VNaF₄ (P2₁/c) / PBE+U / largest single-site spin moment (m_max): 1.900 μ_B
Co₃Ca₄BC₄ (C2/m) / DFT (PBE) / largest single-site spin moment (m_max): 1.080 μ_B
MnCaTe₂ (C2/m), [010] axis strained uniaxially by -1.5% / revPBE / largest single-site spin moment (m_max): 4.538 μ_B
Gd₂S₂Se (Pnma) / PBE+U / largest single-site spin moment (m_max): 6.870 μ_B
La4NiCu2Bi8 (I-42m) / DFT (PBE) / largest single-site spin moment (m_max): 0.000 μ_B
LaCrO3 (Pnma), spins alternating (010) planes / DFT (PBE) / largest single-site spin moment (m_max): 2.286 μ_B / energy relative to the FM-initialized state: -37.87 meV per Cr atom [expt.: LaCrO3 (perovskite, Pnma): ordered moment 2.8 μB (for Cr)]
PbMn₂LaO₆ (R32) / r2SCAN meta-GGA / largest single-site spin moment (m_max): 3.410 μ_B
CrAs (Pnma) / DFT (PBEsol) / largest single-site spin moment (m_max): 1.914 μ_B [expt.: ordered moment 1.67 μB (MnP type, for Cr, double-helix order)]
trirutile Cr₂TeO₆ / DFT (PBE) (remark: not the ground state) / largest single-site spin moment (m_max): 2.739 μ_B [expt.: ordered moment 2.5 μB (tetragonal, for Cr, neutron diffraction)]
ZrVN₂Cl (F222) / vdW-DF-C09 / largest single-site spin moment (m_max): 1.617 μ_B
Co₃PO₄F₃ (R3) / DFT (PBE) / largest single-site spin moment (m_max): 2.577 μ_B
Ni₃V₂P₂O₁₄ (P-1) / r2SCAN meta-GGA / largest single-site spin moment (m_max): 1.410 μ_B